First-principles data

Crystal	Space group	Functional	Remark	Result
monoclinic MgPdAu	Cm	r2SCAN	-	elastic stiffness C44 65.8 GPa; elastic stiffness C55 41.3 GPa; elastic stiffness C66 62.5 GPa; elastic stiffness C15 18.5 GPa; elastic stiffness C25 1.5 GPa; elastic stiffness C35 -17.3 GPa
orthorhombic silicon monoselenide	Imma	r²SCAN+rVV10	elastically unstable	elastic stiffness C44 -5.6 GPa; elastic stiffness C55 13.4 GPa; elastic stiffness C66 8.5 GPa
triclinic CuAu₂F₈	P1̄	r²SCAN+rVV10	-	elastic stiffness C11 90.1 GPa; elastic stiffness C12 18.6 GPa; elastic stiffness C13 53.9 GPa; elastic stiffness C22 53.3 GPa; elastic stiffness C23 18.4 GPa; elastic stiffness C33 88.8 GPa
monoclinic La₆AuAs₅	C2/m	r²SCAN+rVV10	-	elastic stiffness C11 113 GPa; elastic stiffness C12 40.6 GPa; elastic stiffness C13 54.0 GPa; elastic stiffness C22 115 GPa; elastic stiffness C23 52.9 GPa; elastic stiffness C33 103 GPa
orthorhombic PdCuAg	Cmcm	r2SCAN	-	elastic stiffness C11 225 GPa; elastic stiffness C12 88.3 GPa; elastic stiffness C13 109 GPa; elastic stiffness C22 212 GPa; elastic stiffness C23 123 GPa; elastic stiffness C33 204 GPa
orthorhombic BaCu₂Si₃	Cmcm	r2SCAN	-	elastic stiffness C11 184 GPa; elastic stiffness C12 55.5 GPa; elastic stiffness C13 35.0 GPa; elastic stiffness C22 148 GPa; elastic stiffness C23 48.4 GPa; elastic stiffness C33 127 GPa
orthorhombic Ca₃Pd₇P₂	Cmmm	r2SCAN	-	elastic stiffness C44 30.9 GPa; elastic stiffness C55 44.4 GPa; elastic stiffness C66 42.5 GPa
monoclinic FeN₂Se₂	C2/m	r²SCAN+rVV10	-	elastic stiffness C11 52.9 GPa; elastic stiffness C12 20.7 GPa; elastic stiffness C13 5.8 GPa; elastic stiffness C22 68.4 GPa; elastic stiffness C23 4.2 GPa; elastic stiffness C33 16.3 GPa
tetragonal La₂Pd₃Zn₄Ga	P4̄m2	r2SCAN	-	elastic stiffness C11 118 GPa; elastic stiffness C12 63.1 GPa; elastic stiffness C13 92.4 GPa; elastic stiffness C33 113 GPa; elastic stiffness C44 22.8 GPa; elastic stiffness C66 7.0 GPa
cubic BaRhSb	P2₁3	r²SCAN+rVV10	-	elastic stiffness C11 86.3 GPa; elastic stiffness C12 53.8 GPa; elastic stiffness C44 21.6 GPa
tetragonal LaGaO₂S	P4mm	r2SCAN	-	elastic stiffness C11 180 GPa; elastic stiffness C12 103 GPa; elastic stiffness C13 62.5 GPa; elastic stiffness C33 139 GPa; elastic stiffness C44 39.9 GPa; elastic stiffness C66 92.7 GPa
monoclinic copper diselenite	C2/c	r²SCAN+rVV10	-	elastic stiffness C44 20.4 GPa; elastic stiffness C55 21.8 GPa; elastic stiffness C66 23.8 GPa; elastic stiffness C15 2.1 GPa; elastic stiffness C25 -15.6 GPa; elastic stiffness C35 -4.0 GPa
orthorhombic Sr₂MgSb₂	Cmc2₁	r²SCAN+rVV10	-	elastic stiffness C11 82.0 GPa; elastic stiffness C12 26.5 GPa; elastic stiffness C13 25.2 GPa; elastic stiffness C22 61.4 GPa; elastic stiffness C23 23.8 GPa; elastic stiffness C33 37.8 GPa
monoclinic sodium stannate	C2/c	r2SCAN	-	elastic stiffness C44 45.3 GPa; elastic stiffness C55 44.1 GPa; elastic stiffness C66 76.4 GPa; elastic stiffness C15 -0.4 GPa; elastic stiffness C25 3.0 GPa; elastic stiffness C35 1.2 GPa
tetragonal Ir₂ZnSi	P4/mmm	r2SCAN	-	elastic stiffness C11 467 GPa; elastic stiffness C12 128 GPa; elastic stiffness C13 177 GPa; elastic stiffness C33 282 GPa; elastic stiffness C44 93.0 GPa; elastic stiffness C66 78.2 GPa
monoclinic silicon pyrophosphate	-	r2SCAN	-	elastic stiffness C46 -17.4 GPa